Relaxed structures from a DFT study of these cases:
- a Si dangling bond (backed by two Si and one Ge) with added F near the interface of nitrided SiO2 on Si0.75Ge0.25(110) strained to Si
- a Si dangling bond (backed by two Si and one Ge) near the interface of nitrided SiO2 on Si0.75Ge0.25(110) strained to Si

They can include metastable forms and reference structures, such as a clean host or a free molecule. Learned potentials proposed many of the starting structures, and made any amorphous part.

A periodic cell (FGe24H4N8O68Si131, charge +1), relaxed in r2SCAN:
236
Lattice="10.8886 0 0 0 11.5491 0 -0.7137 -0.4219 31.6983" pbc="T T T"
Si 1.351 7.775 0.492
Si 2.524 5.643 0.66
Si 7.767 1.776 0.851
Si 7.96 5.516 0.909
Si 6.685 7.492 0.885
Si 2.812 9.544 0.862
Si 6.55 11.348 0.907
Si 7.957 9.454 0.998
Si 1.237 11.349 0.964
Si 2.336 1.887 1.059
Si 6.519 3.699 1.129
Si 1.07 3.861 1.083
Ge 10.794 7.606 2.594
Si 9.315 1.783 2.7
Si 3.781 5.723 2.724
Si 9.315 5.698 2.816
Ge 5.305 7.538 2.845
Si 3.788 1.75 2.913
Si 10.594 3.759 2.935
Si 3.955 9.499 2.876
Si 9.344 9.512 2.874
Si 5.222 11.429 2.856
Si 10.714 11.418 2.865
Ge 5.101 3.746 2.978
Si 7.942 1.803 4.658
Si 2.499 5.679 4.706
Si 1.13 7.566 4.705
Si 6.621 3.749 4.813
Si 1.141 3.761 4.79
Si 7.98 5.679 4.772
Si 6.603 7.552 4.836
Ge 2.512 9.496 4.779
Ge 7.969 9.502 4.822
Si 1.104 11.421 4.82
Si 6.583 11.455 4.766
Ge 2.473 1.794 4.863
Si 3.899 5.652 6.643
Ge 9.264 1.776 6.666
Ge 10.673 3.743 6.741
Si 5.282 3.753 6.738
Si 9.306 5.689 6.714
Si 5.232 7.596 6.742
Si 10.681 7.588 6.676
Si 3.894 9.514 6.739
Si 5.28 11.41 6.74
Si 10.676 11.409 6.729
Ge 3.905 1.808 6.816
Si 9.354 9.511 6.758
Ge 2.461 5.632 8.569
Si 1.122 7.606 8.639
Si 6.659 7.699 8.625
Si 7.941 1.812 8.674
Si 1.117 3.664 8.71
Si 6.574 3.72 8.678
Ge 7.944 5.681 8.688
Si 2.535 9.475 8.657
Si 8.041 9.571 8.688
Ge 1.139 11.414 8.694
Si 6.615 11.43 8.681
Si 2.519 1.793 8.754
Si 9.292 1.789 10.616
Ge 5.214 3.522 10.634
Si -0.202 3.675 10.648
Si 3.576 5.214 10.598
Si -0.176 7.633 10.618
Si 5.543 8.001 10.648
Si 3.788 9.474 10.645
Si -0.207 -0.109 10.67
Si 3.799 1.659 10.707
Ge 9.366 5.667 10.659
F 4.873 6.381 10.726
Si 9.341 9.532 10.659
Ge 5.26 11.352 10.677
Si 7.939 1.817 12.548
Si 1.157 -0.146 12.596
Si 1.089 3.627 12.609
Si 6.569 3.706 12.591
Ge 2.401 5.615 12.602
Ge 7.923 5.686 12.622
Si 1.104 7.622 12.591
Si 2.523 9.496 12.623
Si 6.589 -0.078 12.681
Si 2.52 1.749 12.679
Si 6.669 7.722 12.666
Ge 8.068 9.605 12.699
Ge 9.258 1.786 14.537
Si -0.275 3.725 14.498
Si 5.231 3.66 14.501
Ge 3.944 5.654 14.494
Si 5.261 7.663 14.534
Si 3.896 9.565 14.544
Ge -0.151 -0.132 14.589
Si 3.861 1.761 14.64
Si 9.318 5.666 14.573
Si -0.219 7.587 14.555
Si 5.292 -0.115 14.666
Si 9.364 9.513 14.688
Si 1.104 3.737 16.362
Si 6.533 3.695 16.419
Si 2.506 5.604 16.381
Ge 1.274 7.619 16.426
Si 6.661 7.664 16.431
Si 2.429 1.832 16.539
Ge 7.906 5.644 16.518
Si 2.58 9.598 16.478
Si 1.12 -0.115 16.593
Ge 7.917 1.782 16.566
Si 6.579 -0.203 16.697
Si 8.073 9.518 16.662
Si 3.924 5.647 18.201
Si 5.221 7.571 18.233
Si 5.216 3.727 18.328
Si -0.157 3.786 18.313
Si 9.431 5.71 18.334
Si -0.015 7.514 18.393
Si 3.748 1.801 18.47
Si 9.345 1.881 18.469
Si 3.799 9.387 18.482
Si -0.25 -0.064 18.56
Si 5.067 -0.1 18.576
Si 9.476 9.391 18.631
O 0.968 3.984 19.517
O 6.345 4.022 19.527
H 8.488 1.952 19.685
O 3.191 5.859 19.658
O 5.982 7.455 19.683
O 2.731 8.909 19.656
O 0.733 0.224 19.843
O 9.049 5.945 19.944
N 0.645 7.1 19.995
O 8.624 9.049 20.002
O 5.631 0.416 20.09
N 3.163 1.431 20.125
Si 1.847 8.08 20.765
Si 1.666 1.056 20.864
Si 10.278 6.347 20.974
Si 4.623 1.302 21.062
Si 1.054 3.922 21.146
Si 6.011 4.055 21.128
O 4.966 2.858 21.335
Si 3.445 5.694 21.257
Si 5.922 7.148 21.27
O 0.889 2.348 21.492
N 5.192 5.562 21.538
Si 8.545 8.473 21.529
O 1.108 9.256 21.608
O 2.519 4.426 21.665
N -0.223 4.884 21.811
O 7.425 7.332 21.76
O 7.347 3.582 21.928
N 2.819 7.173 21.918
O 9.84 7.581 21.941
O 2.019 0.127 22.123
O 5.132 8.318 22.074
O 8.299 9.775 22.424
O 4.677 0.663 22.534
O 8.242 0.918 22.553
Si 1.713 10.234 22.741
Si 7.812 2.44 23.016
Si 3.81 8.141 22.997
O 3.083 9.554 23.275
Si 10.019 4.507 23.383
Si 8.046 11.044 23.369
O 9.189 3.105 23.585
Si 5.515 0.777 23.918
O 8.998 5.664 23.861
O 0.66 10.434 23.911
O 6.48 2.127 23.951
O 6.536 11.063 23.97
O 0.498 4.478 24.264
O 4.246 7.572 24.45
O 9.057 10.883 24.609
O 6.765 6.859 24.719
O 4.41 0.697 25.107
Si -0.331 10.64 25.139
Si 8.175 6.178 25.164
Si 5.349 6.986 25.491
Si 0.943 5.203 25.632
O 0.808 6.838 25.587
O 4.843 5.525 25.905
O 9.063 7.328 25.87
O 0.065 0.424 25.971
O 2.407 4.654 26.051
H 7.894 5.062 26.074
O -0.188 9.325 26.081
Si -0.348 7.735 26.35
Si 4.135 -0.063 26.511
O 4.946 10.11 26.494
O -0.227 4.779 26.675
Si 3.846 4.692 26.829
O 5.563 7.743 26.92
O 2.604 11.089 26.922
O 4.65 3.293 27.04
Si -0.428 0.823 27.458
O 8.972 0.183 27.601
Si 5.621 9.191 27.626
O 4.744 0.809 27.72
O -0.436 2.404 27.702
O 7.14 9.707 27.835
O -0.242 7.443 27.941
Si -0.174 3.954 28.045
Si 4.85 2.297 28.304
O 3.6 5.332 28.305
Si 1.894 10.754 28.355
O 0.611 0.162 28.522
O 1.497 9.207 28.609
Si 8.208 10.674 28.552
O 1.281 4.187 28.689
O 9.622 4.562 29.073
O 4.815 9.236 29.064
O 6.205 2.294 29.191
Si 0.716 7.885 29.157
O 9.345 9.728 29.206
O 3.637 2.699 29.277
Si 2.34 5.232 29.328
O 1.796 6.735 29.466
O 2.963 11.069 29.549
O 7.452 -0.007 29.69
O 8.611 2.399 29.973
Si 7.272 1.531 30.171
Si 4.007 10.025 30.244
Si 9.142 3.849 30.437
H 2.7 0.979 30.718
N -0.097 8.031 30.687
Si 9.676 9.344 30.735
Si 3.431 3.1 30.827
N 2.657 4.651 30.915
O 8.091 4.81 31.206
O 3.139 9.077 31.249
O 4.982 10.908 31.183
N 2.617 1.735 31.394
O -0.502 3.513 31.388
H 5.065 7.106 31.4
O 8.289 8.933 31.433
O -0.571 10.664 31.443
O 4.88 3.339 31.484

A periodic cell (FGe24H4N8O68Si131, net moment 1 μB), relaxed in r2SCAN:
236
Lattice="10.8886 0 0 0 11.5491 0 -0.7137 -0.4219 31.6983" pbc="T T T"
Si 1.332 7.771 0.494
Si 2.519 5.643 0.638
Si 7.754 1.773 0.853
Si 7.947 5.514 0.912
Si 6.679 7.497 0.895
Si 2.795 9.538 0.868
Si 6.533 11.346 0.91
Si 7.948 9.458 0.997
Si 1.226 11.348 0.974
Si 2.318 1.889 1.06
Si 6.504 3.695 1.13
Si 1.057 3.865 1.082
Ge 10.773 7.612 2.59
Si 9.298 1.778 2.704
Si 3.782 5.726 2.655
Si 9.299 5.696 2.819
Si 5.191 11.431 2.848
Si 3.763 1.752 2.917
Si 10.576 3.753 2.929
Ge 5.298 7.54 2.855
Si 3.937 9.495 2.88
Si 9.326 9.518 2.875
Si 10.703 11.417 2.876
Ge 5.087 3.744 2.983
Si 2.482 5.674 4.598
Si 7.912 1.79 4.654
Si 1.112 7.568 4.698
Si 6.605 3.748 4.828
Si 1.124 3.758 4.782
Si 7.965 5.679 4.78
Ge 2.501 9.492 4.79
Ge 7.93 9.519 4.81
Si 1.079 11.408 4.845
Si 6.541 11.459 4.758
Ge 2.45 1.786 4.874
Si 6.588 7.555 4.857
Si 3.888 5.657 6.487
Ge 9.228 1.751 6.662
Ge 10.642 3.717 6.732
Si 9.312 5.693 6.707
Si 10.622 7.634 6.65
Ge 3.9 1.813 6.821
Si 5.266 3.766 6.757
Si 5.218 7.577 6.767
Si 3.888 9.505 6.757
Si 9.265 9.523 6.774
Si 5.268 11.407 6.755
Si 10.65 11.392 6.766
Ge 1.958 5.64 7.866
Si 1.055 7.682 8.605
Si 7.933 1.798 8.684
Si 1.092 3.636 8.71
Si 6.594 3.728 8.696
Ge 7.961 5.674 8.676
Si 6.565 7.602 8.726
Si 2.555 9.471 8.698
Si 7.955 9.503 8.73
Ge 1.168 11.421 8.716
Si 6.604 11.42 8.705
Si 2.539 1.822 8.775
F 3.531 5.84 9.418
Si 9.314 1.795 10.622
Si -0.162 7.638 10.627
Si -0.203 -0.114 10.673
Ge 5.236 -0.13 10.687
Si 3.852 1.815 10.724
Si -0.181 3.688 10.661
Ge 5.33 3.682 10.723
Ge 9.378 5.671 10.662
Si 3.861 9.464 10.671
Si 9.333 9.52 10.66
Si 5.377 7.681 10.764
Si 4.17 5.718 10.926
Si 1.188 -0.121 12.589
Si 8 1.772 12.579
Si 1.17 3.689 12.585
Ge 2.5 5.679 12.59
Si 1.144 7.645 12.597
Si 2.552 9.522 12.617
Si 6.604 -0.09 12.679
Si 2.549 1.785 12.676
Si 6.679 3.672 12.66
Ge 7.985 5.67 12.667
Si 6.665 7.651 12.686
Ge 8.044 9.559 12.688
Ge 9.335 1.793 14.543
Si -0.2 3.747 14.484
Si 5.267 3.669 14.521
Ge 3.969 5.662 14.542
Si 3.927 9.563 14.548
Ge -0.111 -0.141 14.588
Si 3.892 1.769 14.641
Si 9.382 5.673 14.597
Si -0.18 7.602 14.557
Si 5.296 7.657 14.576
Si 5.319 -0.112 14.668
Si 9.375 9.515 14.667
Si 1.14 3.732 16.373
Si 6.57 3.697 16.436
Si 2.53 5.603 16.416
Ge 1.308 7.627 16.433
Si 2.462 1.826 16.541
Ge 7.943 5.647 16.525
Si 6.701 7.671 16.463
Si 2.622 9.598 16.489
Si 1.155 -0.124 16.598
Ge 7.966 1.791 16.562
Si 6.618 -0.192 16.695
Si 8.111 9.526 16.662
Si 3.954 5.65 18.219
Si 5.249 3.73 18.339
Si -0.125 3.783 18.319
Si 9.463 5.709 18.339
Si 5.256 7.573 18.254
Si 0.017 7.516 18.394
Si 3.782 1.8 18.471
Si 9.378 1.878 18.477
Si 3.837 9.391 18.491
Si -0.216 -0.066 18.563
Si 5.11 -0.094 18.579
Si 9.507 9.391 18.632
O 1.002 3.984 19.526
O 6.368 4.026 19.553
H 8.521 1.944 19.694
O 3.225 5.858 19.681
O 5.99 7.462 19.721
O 2.772 8.915 19.674
O 0.762 0.221 19.854
O 9.077 5.952 19.949
N 0.677 7.102 20.003
O 8.648 9.043 20.003
O 5.667 0.423 20.1
N 3.192 1.431 20.13
Si 1.877 8.082 20.769
Si 1.697 1.056 20.867
Si 10.307 6.349 20.976
Si 4.65 1.303 21.066
Si 6.029 4.056 21.148
Si 1.08 3.921 21.153
Si 3.47 5.695 21.278
Si 5.944 7.147 21.301
O 4.986 2.857 21.359
O 0.919 2.347 21.501
Si 8.57 8.467 21.527
N 5.214 5.56 21.572
O 1.135 9.257 21.616
O 2.538 4.43 21.687
N -0.204 4.88 21.812
O 7.452 7.328 21.778
N 2.842 7.176 21.933
O 9.867 7.581 21.947
O 7.365 3.583 21.951
O 2.05 0.13 22.13
O 5.163 8.313 22.122
O 8.317 9.771 22.422
O 4.7 0.658 22.538
O 8.254 0.912 22.557
Si 1.737 10.238 22.745
Si 7.829 2.433 23.027
Si 3.825 8.139 23.019
O 3.1 9.556 23.294
Si 10.031 4.501 23.378
Si 8.059 11.036 23.368
O 9.211 3.093 23.591
Si 5.531 0.766 23.923
O 9 5.652 23.855
O 0.676 10.445 23.908
O 6.5 2.115 23.967
O 6.552 11.051 23.975
O 0.508 4.478 24.263
O 4.242 7.565 24.477
O 9.069 10.875 24.608
O 6.767 6.851 24.722
O 4.424 0.682 25.11
Si -0.317 10.641 25.135
Si 8.183 6.178 25.156
Si 5.354 6.974 25.503
Si 0.947 5.2 25.633
O 0.817 6.836 25.591
O 9.073 7.338 25.843
O 4.854 5.509 25.91
O 0.068 0.428 25.968
O 2.411 4.647 26.045
H 7.91 5.07 26.08
O -0.169 9.325 26.073
Si -0.342 7.737 26.344
Si 4.137 -0.076 26.513
O 4.936 10.089 26.498
O -0.233 4.777 26.665
Si 3.848 4.678 26.828
O 5.573 7.728 26.933
O 2.602 11.088 26.918
O 4.644 3.274 27.037
Si -0.434 0.821 27.454
O 8.969 0.174 27.589
Si 5.617 9.18 27.637
O 4.752 0.794 27.721
O -0.454 2.402 27.692
O 7.134 9.704 27.84
O -0.259 7.448 27.934
Si -0.187 3.951 28.037
Si 4.847 2.284 28.307
O 3.597 5.32 28.299
Si 1.889 10.75 28.351
O 0.608 0.164 28.515
O 1.487 9.204 28.599
Si 8.204 10.673 28.553
O 1.274 4.178 28.665
O 9.61 4.561 29.063
O 4.805 9.223 29.068
O 6.201 2.292 29.192
Si 0.703 7.883 29.153
O 9.344 9.731 29.204
O 3.628 2.681 29.272
Si 2.328 5.224 29.312
O 1.782 6.727 29.437
O 2.959 11.061 29.542
O 7.45 -0.003 29.683
O 8.604 2.401 29.971
Si 7.266 1.532 30.18
Si 3.996 10.016 30.249
Si 9.132 3.852 30.436
H 2.686 0.972 30.721
N -0.109 8.028 30.679
Si 9.668 9.343 30.736
Si 3.417 3.092 30.821
N 2.641 4.641 30.89
O 8.079 4.809 31.202
O 3.121 9.074 31.247
O 4.974 10.904 31.176
N 2.599 1.732 31.39
O -0.502 3.524 31.374
H 5.055 7.111 31.412
O 8.274 8.938 31.421
O -0.579 10.661 31.445
O 4.863 3.335 31.482

A periodic cell (FGe24H4N8O68Si131, charge -1), relaxed in r2SCAN:
236
Lattice="10.8886 0 0 0 11.5491 0 -0.7137 -0.4219 31.6983" pbc="T T T"
Si 1.328 7.768 0.509
Si 2.526 5.644 0.651
Si 7.753 1.771 0.862
Si 7.954 5.513 0.925
Si 6.686 7.497 0.904
Si 2.794 9.533 0.876
Si 6.532 11.344 0.92
Si 7.954 9.459 1.006
Si 1.232 11.35 0.981
Si 2.325 1.891 1.07
Si 6.505 3.698 1.136
Si 1.061 3.865 1.089
Ge 10.781 7.612 2.606
Si 9.305 1.777 2.71
Si 3.781 5.726 2.665
Si 9.305 5.694 2.83
Si 3.764 1.752 2.927
Si 10.586 3.752 2.939
Ge 5.301 7.537 2.86
Si 3.935 9.489 2.887
Si 9.335 9.52 2.88
Si 5.183 11.428 2.851
Si 10.712 11.419 2.881
Ge 5.089 3.745 2.988
Si 2.501 5.671 4.631
Si 7.906 1.779 4.652
Si 1.118 7.554 4.719
Si 6.611 3.743 4.831
Si 1.125 3.766 4.804
Si 7.966 5.677 4.791
Ge 2.498 9.486 4.799
Ge 7.933 9.523 4.807
Si 6.534 11.453 4.757
Ge 2.449 1.79 4.883
Si 6.598 7.559 4.857
Si 1.083 11.408 4.854
Si 3.913 5.663 6.525
Ge 9.214 1.735 6.659
Ge 10.634 3.693 6.745
Si 9.325 5.683 6.71
Si 10.637 7.619 6.676
Ge 3.904 1.822 6.83
Si 5.279 3.773 6.759
Si 5.233 7.579 6.766
Si 3.888 9.501 6.768
Si 9.271 9.509 6.769
Si 5.262 11.407 6.757
Si 10.642 11.384 6.767
Ge 1.804 5.665 7.62
Si 1.077 7.676 8.625
Ge 1.173 -0.116 8.708
Si 7.931 1.788 8.684
Si 1.115 3.681 8.7
Si 6.602 3.722 8.697
Ge 7.964 5.67 8.671
Si 6.576 7.604 8.723
Si 2.542 9.476 8.707
Si 7.961 9.504 8.727
Si 6.604 11.415 8.707
Si 2.523 1.845 8.776
F 3.446 5.796 9.439
Si 9.32 1.804 10.617
Si -0.165 3.688 10.64
Si -0.148 7.651 10.626
Si -0.201 -0.107 10.665
Ge 5.232 -0.128 10.685
Si 3.852 1.819 10.715
Ge 5.327 3.687 10.718
Ge 9.393 5.676 10.654
Si 5.363 7.676 10.745
Si 3.859 9.469 10.666
Si 9.34 9.523 10.657
Si 4.146 5.716 10.894
Si 1.19 -0.117 12.58
Si 7.996 1.774 12.57
Si 1.17 3.696 12.576
Ge 2.506 5.681 12.591
Si 1.144 7.645 12.599
Si 2.55 9.522 12.614
Si 6.601 -0.085 12.676
Si 2.55 1.791 12.669
Si 6.678 3.677 12.652
Ge 7.987 5.672 12.652
Si 6.655 7.646 12.669
Ge 8.035 9.558 12.675
Ge 9.333 1.796 14.533
Si 5.268 3.673 14.515
Si -0.2 3.751 14.475
Ge 3.968 5.666 14.541
Si 3.925 9.566 14.544
Ge -0.115 -0.141 14.578
Si 3.891 1.773 14.636
Si 9.378 5.675 14.588
Si -0.183 7.603 14.554
Si 5.297 7.659 14.569
Si 5.316 -0.108 14.664
Si 9.369 9.514 14.656
Si 1.136 3.734 16.367
Si 6.569 3.697 16.431
Si 2.528 5.603 16.413
Ge 1.306 7.628 16.43
Si 2.459 1.828 16.534
Ge 7.943 5.649 16.519
Si 6.7 7.674 16.457
Si 2.621 9.599 16.486
Si 1.151 -0.124 16.59
Ge 7.967 1.793 16.554
Si 6.617 -0.19 16.69
Si 8.11 9.528 16.655
Si 3.951 5.652 18.215
Si 5.255 7.574 18.247
Si 5.247 3.731 18.332
Si -0.126 3.785 18.313
Si 9.461 5.71 18.334
Si 0.015 7.517 18.389
Si 3.78 1.799 18.464
Si 9.378 1.879 18.47
Si 3.836 9.392 18.486
Si -0.215 -0.065 18.555
Si 5.111 -0.093 18.574
Si 9.505 9.393 18.624
O 1 3.985 19.525
O 6.362 4.024 19.553
H 8.526 1.944 19.692
O 3.226 5.861 19.682
O 5.988 7.46 19.718
O 2.776 8.917 19.679
O 0.758 0.221 19.855
O 9.076 5.951 19.949
N 0.676 7.102 20.002
O 8.647 9.045 20.001
O 5.665 0.424 20.101
N 3.19 1.433 20.129
Si 1.877 8.082 20.765
Si 1.694 1.057 20.863
Si 10.307 6.349 20.971
Si 4.647 1.303 21.062
Si 1.079 3.921 21.149
Si 6.025 4.055 21.145
Si 3.468 5.696 21.276
Si 5.942 7.147 21.296
O 4.984 2.856 21.366
O 0.918 2.348 21.502
Si 8.57 8.467 21.521
N 5.212 5.56 21.573
O 1.133 9.255 21.616
O 2.536 4.431 21.688
N -0.204 4.881 21.813
O 7.449 7.33 21.777
N 2.84 7.176 21.935
O 9.864 7.579 21.945
O 7.361 3.584 21.95
O 2.045 0.131 22.129
O 5.161 8.313 22.12
O 8.32 9.769 22.421
O 4.696 0.657 22.536
O 8.252 0.912 22.553
Si 1.735 10.238 22.742
Si 7.826 2.433 23.023
Si 3.823 8.14 23.016
O 3.099 9.557 23.292
Si 10.03 4.501 23.376
Si 8.059 11.036 23.363
O 9.208 3.092 23.588
Si 5.529 0.763 23.92
O 8.996 5.65 23.855
O 0.675 10.443 23.908
O 6.499 2.112 23.966
O 6.551 11.049 23.969
O 0.502 4.477 24.267
O 4.242 7.57 24.477
O 9.069 10.881 24.604
O 6.763 6.847 24.722
O 4.424 0.677 25.109
Si -0.319 10.64 25.134
Si 8.179 6.174 25.156
Si 5.35 6.975 25.504
Si 0.941 5.197 25.638
O 0.811 6.833 25.595
O 9.067 7.333 25.845
O 4.847 5.511 25.91
O 0.07 0.425 25.968
O 2.409 4.646 26.044
H 7.906 5.065 26.077
O -0.178 9.321 26.069
Si -0.349 7.735 26.349
Si 4.139 -0.078 26.516
O 4.947 10.093 26.502
O -0.237 4.773 26.67
Si 3.845 4.678 26.831
O 5.574 7.73 26.932
O 2.605 11.078 26.917
O 4.645 3.277 27.039
Si -0.432 0.816 27.456
O 8.972 0.167 27.587
Si 5.621 9.179 27.643
O 4.747 0.799 27.718
O -0.453 2.398 27.69
O 7.14 9.697 27.845
O -0.269 7.45 27.938
Si -0.187 3.947 28.044
Si 4.848 2.286 28.312
O 3.594 5.322 28.299
Si 1.892 10.743 28.354
O 0.615 0.162 28.513
O 1.482 9.199 28.594
Si 8.208 10.671 28.56
O 1.278 4.171 28.66
O 9.613 4.556 29.07
O 4.806 9.219 29.069
O 6.204 2.289 29.19
Si 0.695 7.882 29.16
O 9.351 9.735 29.208
O 3.629 2.685 29.275
Si 2.326 5.22 29.318
O 1.774 6.722 29.426
O 2.964 11.054 29.54
O 7.448 0 29.679
O 8.603 2.4 29.97
Si 7.265 1.532 30.191
Si 3.997 10.009 30.258
Si 9.136 3.847 30.446
H 2.696 0.973 30.73
N -0.112 8.026 30.683
Si 9.671 9.347 30.744
Si 3.422 3.095 30.829
N 2.642 4.642 30.891
O 8.084 4.806 31.208
O 3.116 9.067 31.246
O 4.978 10.896 31.177
N 2.606 1.734 31.396
O -0.494 3.513 31.373
H 5.072 7.111 31.413
O 8.269 8.951 31.416
O -0.57 10.663 31.445
O 4.872 3.34 31.478

A periodic cell (FGe24H4N8O68Si131, charge +1), relaxed in HSE06:
236
Lattice="10.8886 0 0 0 11.5491 0 -0.7137 -0.4219 31.6983" pbc="T T T"
Si 1.33 7.77 0.488
Si 2.496 5.64 0.661
Si 2.79 9.542 0.845
Si 7.733 1.77 0.854
Si 7.925 5.506 0.9
Si 6.666 7.488 0.896
Si 6.532 11.334 0.918
Si 2.299 1.886 1.048
Si 7.942 9.443 1.011
Si 1.212 11.345 0.967
Si 6.483 3.69 1.135
Si 1.038 3.863 1.085
Ge 10.764 7.597 2.575
Si 9.283 1.782 2.695
Si 3.746 5.725 2.721
Si 9.283 5.689 2.802
Si 3.945 9.499 2.84
Si 3.749 1.739 2.902
Si 10.565 3.755 2.938
Ge 5.281 7.529 2.853
Si 9.326 9.508 2.883
Si 5.199 11.433 2.862
Si 10.684 11.42 2.86
Ge 5.053 3.741 2.979
Si 7.908 1.818 4.647
Si 2.473 5.672 4.703
Si 7.936 5.663 4.747
Si 1.094 7.551 4.68
Ge 2.467 9.493 4.703
Si 6.575 3.748 4.802
Si 1.118 3.757 4.786
Si 6.576 7.548 4.847
Ge 7.934 9.503 4.82
Si 1.059 11.418 4.818
Si 6.56 11.463 4.773
Ge 2.445 1.786 4.865
Si 3.869 5.65 6.637
Si 10.586 7.562 6.602
Si 3.897 9.509 6.625
Ge 9.226 1.816 6.654
Si 5.279 3.766 6.75
Si 9.261 5.658 6.673
Si 10.579 11.421 6.698
Ge 3.895 1.823 6.811
Ge 10.689 3.759 6.76
Si 5.213 7.57 6.757
Si 9.277 9.492 6.782
Si 5.263 11.421 6.752
Si 2.218 9.495 8.224
Si 1.016 7.535 8.54
Ge 1.055 -0.042 8.639
Ge 2.529 5.678 8.625
Si 7.938 1.798 8.681
Si 1.158 3.719 8.73
Si 6.59 3.717 8.687
Ge 7.952 5.673 8.672
Si 6.566 7.621 8.706
Si 7.966 9.503 8.73
Si 6.61 11.411 8.696
Si 2.53 1.829 8.759
F 3.084 9.383 9.745
Si 9.32 1.792 10.614
Ge 5.231 3.741 10.643
Si 3.876 5.706 10.613
Si -0.153 7.651 10.61
Si -0.207 -0.131 10.673
Ge 5.318 -0.058 10.733
Si 3.828 1.809 10.717
Si -0.172 3.686 10.65
Ge 9.385 5.672 10.658
Si 5.348 7.522 10.715
Si 9.325 9.513 10.658
Si 4.171 9.468 11.116
Si 1.203 -0.12 12.582
Si 7.998 1.82 12.565
Si 1.161 3.693 12.586
Si 6.613 3.694 12.596
Ge 2.508 5.671 12.556
Si 1.151 7.633 12.592
Si 6.657 -0.067 12.723
Si 2.546 1.792 12.68
Ge 7.999 5.638 12.671
Si 6.633 7.574 12.662
Ge 8.005 9.516 12.665
Si 2.553 9.517 12.774
Ge 9.328 1.818 14.534
Si -0.186 3.75 14.495
Si 5.264 3.668 14.502
Ge 3.958 5.655 14.517
Si -0.186 7.6 14.547
Ge -0.141 -0.147 14.558
Si 3.892 1.768 14.639
Si 9.387 5.663 14.604
Si 5.294 7.64 14.576
Si 9.351 9.495 14.647
Si 3.951 9.563 14.649
Si 5.33 -0.102 14.687
Si 1.15 3.73 16.377
Si 6.563 3.696 16.421
Si 2.53 5.602 16.399
Ge 1.305 7.624 16.425
Si 2.458 1.818 16.532
Ge 7.942 5.643 16.525
Si 6.702 7.666 16.455
Si 2.602 9.606 16.539
Si 1.131 -0.119 16.577
Ge 7.963 1.795 16.554
Si 6.624 -0.191 16.705
Si 8.107 9.522 16.653
Si 3.952 5.648 18.209
Si 5.246 7.572 18.241
Si 5.236 3.721 18.324
Si -0.126 3.783 18.315
Si 9.471 5.709 18.334
Si 0.017 7.517 18.396
Si 3.778 1.786 18.463
Si 9.374 1.885 18.465
Si 3.83 9.39 18.513
Si -0.227 -0.059 18.55
Si 5.107 -0.099 18.583
Si 9.508 9.393 18.621
O 0.983 3.983 19.527
O 6.355 4.012 19.528
H 8.511 1.95 19.675
O 3.22 5.856 19.664
O 5.986 7.46 19.697
O 2.777 8.913 19.693
O 0.756 0.235 19.828
O 9.088 5.94 19.938
N 0.675 7.105 19.997
O 8.647 9.048 19.983
O 5.66 0.422 20.093
N 3.188 1.416 20.112
Si 1.876 8.077 20.777
Si 1.692 1.053 20.854
Si 10.306 6.349 20.971
Si 4.642 1.301 21.058
Si 6.02 4.047 21.125
Si 1.076 3.922 21.152
O 4.968 2.858 21.326
Si 3.468 5.693 21.261
Si 5.94 7.142 21.276
O 0.926 2.347 21.489
N 5.212 5.556 21.54
Si 8.562 8.473 21.507
O 1.13 9.245 21.624
O 2.536 4.433 21.671
O 7.446 7.333 21.748
N -0.201 4.887 21.817
O 7.349 3.568 21.926
N 2.845 7.168 21.926
O 9.855 7.585 21.925
O 2.042 0.117 22.105
O 5.158 8.304 22.093
O 8.306 9.78 22.392
O 4.7 0.67 22.531
O 8.253 0.918 22.543
Si 1.741 10.232 22.741
Si 7.823 2.434 23.012
Si 3.831 8.135 23.003
O 3.108 9.551 23.27
Si 8.061 11.04 23.347
Si 10.026 4.505 23.38
O 9.198 3.103 23.571
Si 5.535 0.771 23.914
O 9.001 5.655 23.863
O 0.701 10.45 23.918
O 6.501 2.118 23.956
O 6.558 11.06 23.959
O 0.496 4.47 24.272
O 4.257 7.576 24.46
O 9.082 10.868 24.574
O 6.765 6.834 24.74
O 4.432 0.685 25.103
Si -0.317 10.631 25.124
Si 8.179 6.159 25.169
Si 5.349 6.984 25.503
Si 0.935 5.185 25.642
O 0.805 6.817 25.603
O 4.82 5.536 25.922
O 9.064 7.309 25.873
O 0.055 0.41 25.973
O 2.397 4.636 26.063
H 7.909 5.037 26.076
O -0.184 9.306 26.05
Si -0.35 7.725 26.346
Si 4.138 -0.061 26.51
O 4.952 10.118 26.516
O -0.234 4.755 26.679
Si 3.83 4.697 26.843
O 5.564 7.746 26.926
O 2.609 11.083 26.916
O 4.651 3.312 27.059
Si -0.431 0.807 27.459
O 8.972 0.167 27.608
Si 5.619 9.188 27.639
O 4.725 0.829 27.712
O -0.444 2.385 27.713
O -0.251 7.458 27.941
O 7.134 9.702 27.854
Si -0.192 3.936 28.051
Si 4.835 2.307 28.312
O 3.568 5.335 28.314
Si 1.899 10.745 28.346
O 0.615 0.149 28.513
O 1.497 9.202 28.61
Si 8.198 10.672 28.563
O 1.253 4.183 28.706
O 9.594 4.544 29.066
O 4.81 9.223 29.073
O 6.183 2.29 29.205
Si 0.704 7.89 29.159
O 9.324 9.724 29.225
O 3.618 2.705 29.28
Si 2.312 5.229 29.336
O 1.765 6.728 29.478
O 2.966 11.062 29.54
O 7.442 -0.001 29.691
O 8.586 2.399 29.995
Si 7.25 1.53 30.18
Si 3.994 10.012 30.244
Si 9.108 3.855 30.437
H 2.665 0.978 30.71
N -0.112 8.031 30.689
Si 9.656 9.335 30.748
Si 3.399 3.097 30.828
N 2.632 4.649 30.923
O 8.047 4.813 31.192
O 3.105 9.072 31.231
O 4.964 10.877 31.2
N 2.574 1.734 31.382
O -0.545 3.542 31.404
H 5.044 7.115 31.415
O 4.842 3.321 31.496
O 8.277 8.915 31.452
O -0.598 10.653 31.457
